- ordered GeS<sub>0.5</sub>Se<sub>0.25</sub>Te<sub>0.25</sub>, neutral germanium-on-tellurium antisite defect (Ge<sub>Te</sub>) in a sheet, 32-atom cell: PBE+rVV10L electron work function 4.4 eV
- hexagonal tungsten dinitride (WN<sub>2</sub>) (space group P-6m2, No. 187): RPBE c<sub>44</sub> 222.4 GPa, ν<sub>VRH</sub> 0.235, longitudinal wave velocity of the polycrystalline aggregate 7.346 km s⁻¹, polycrystalline transverse sound velocity 4.324 km s⁻¹, Debye temperature Θ<sub>D</sub> from the average sound velocity 667.0 K
- (100) orthorhombic ScIn<sub>2</sub>N<sub>3</sub> surface (space group Cmc2<sub>1</sub>, No. 36), 10.7 Å film: DFT (r2SCAN) nearest-neighbor distance averaged over all atoms 2.095 Å, geometric slab thickness excluding atomic radii 8.759 Å, closest atom–atom distance 2.060 Å
- fluorite-type CoSi2 (space group Fm-3m): DFT (LDA) electronic density of states near the Fermi level (within about 0.2 eV) 0.332 states/eV per atom, avg. Fermi velocity v<sub>F</sub> 7.655 10⁵ m/s
- GaAlAsSb (space group R3m), (11-20) surface, 6.4 Å film: DFT-PBE electron affinity χ 4.7 eV
- cubic Ni<sub>2</sub>ZnGe (space group Fm-3m, No. 225): DFT (r2SCAN) lattice parameter a 5.736 Å
- WMoSe4 (space group Pmma), sheet, 4 layers: PBE+D3(BJ) electron affinity χ 4.0 eV
- (11-20) rhombohedral TaNb<sub>2</sub>HfC<sub>3</sub> surface (space group R3m, No. 160), 6.3 Å film: DFT-PBE electron work function 3.6 eV
- (100) monoclinic Fe<sub>2</sub>Co<sub>4</sub>Ni surface (space group C2/m, No. 12), 14.9 Å film: PET-OMat-S (machine-learned potential) E<sub>surf</sub> 2.6 J/m2
- aluminium arsenide (AlAs), (110) surface plane, 6.1 Å film: PBE0@PBE calculated minimum direct energy gap 1.908 eV; vs experiment: bulk AlAs (F-43m): smallest direct gap = 3.0 eV (298 K)
- PbSnS2 (space group Amm2), neutral Pb vacancy, 24-atom cell, from the pure elements: DFT (LDA) (remark: doubtful: it includes the strain energy of another functional's geometry) ΔE<sub>f</sub> 2.2 eV
- (11-20) trigonal Ga<sub>2</sub>AlAs<sub>2</sub>Sb surface (space group P3m1, No. 156), 8.4 Å film: DFT-PBE electron affinity χ 4.0 eV
- MgZnSi2O6 (space group C2/c): DFT-PBE directional harmonic mean hole mass ⟨1/m<sub>h</sub>*⟩⁻¹ 4.918 m_e
- trigonal GaAl<sub>2</sub>As<sub>3</sub> (space group P3m1, No. 156), neutral gallium monovacancy (V<sub>Ga</sub>), under +1% of biaxial strain in the (0001) plane ({111} on the underlying cubic axes), 54-atom cell: DFT-PBEsol (remark: doubtful) calculated maximum gap around the Fermi energy 0.858 eV
- monoclinic SnPtS<sub>2</sub>Se<sub>2</sub> (space group P2/m, No. 10), 2D form, 1 layer: r2SCAN+D3(BJ) electron affinity χ 4.8 eV
- WMo2Si6 (space group C222), (001) surface, 19.9 Å film: optB88-vdW electron work function 4.5 eV